Simulation summary

Task: estimate the revPBE0 result for Pt₂HfS₆ (No. 148).
Answer: calculated widest gap near the Fermi level 2.907 eV and calculated gap between filled and empty levels 2.907 eV

Q: What does SOGGA11 give for cubic potassium hexafluoromanganate(IV)?
A: The largest spin moment on one atom is 2.665 μB.

Q: What does DFT-HSE06 give for Fe₄NbHf₅ (No. 123) (remark: doubtful)?
A: The density of states within about 0.2 eV of the Fermi level is 0.267 states/eV per atom.

Q: What does DFT-r2SCAN give for Ru substituting for Fe in MnFe2Ni2 (R-3m) (1 in 14)?
A: The density of states within about 0.4 eV of the Fermi level is 0.743 states/eV per atom, the spin polarisation near the Fermi level is -55.85 % and the largest spin moment on one atom is 3.693 μB.

Q: What does DFT-HSE06 give for NiHf₄Ge₄(110) surface (No. 12) (3.5 Å thick film)?
A: The density of states within about 0.2 eV of the Fermi level is 0.501 states/eV per atom.

Q: What does DFT-HSE06 give for As_In in indium monotelluride (No. 225) (1-in-27 replacement)?
A: The density of states within about 0.4 eV of the Fermi level is 0.393 states/eV per atom.

Q: What does PBEsol+SOC give for Ni₂PdPtFe₂(101) surface (No. 123) (5.1 Å thick film)?
A: The net moment is 1.3 μB/atom.

Task: estimate the r²SCAN+rVV10 result for Ni_Zn in zinc telluride (No. 181) (1-in-12 replacement).
Answer: substitution energy 1.3 eV

Q: What does DFT-HSE06 give for Hᵢ× in In₂Zr₉Mg (No. 123) (simulation box of 24 atoms)?
A: The density of states within about 0.4 eV of the Fermi level is 0.690 states/eV per atom.

Q: What does DFT (LDA) give for Pd_Al in zinc-blende aluminum phosphide (1-in-27 replacement) (remark: doubtful)?
A: The net spin moment of the cell is 0.155 μB and the largest spin moment on one atom is 0.042 μB.

Task: estimate the DFT (LDA) result for a sheet of HfTiS2Se2 (C2/m) (4 layers).
Answer: density of states within about 0.2 eV of the Fermi level 0.132 states/eV per atom

Task: estimate the DFT-r2SCAN result for Zn_Hg× (site 1 of 2) in ordered Mg₀.₂Hg₀.₄Zn₀.₄Te (No. 8) (simulation box of 30 atoms).
Answer: calculated widest gap near the Fermi level 0.754 eV and calculated gap between filled and empty levels 0.754 eV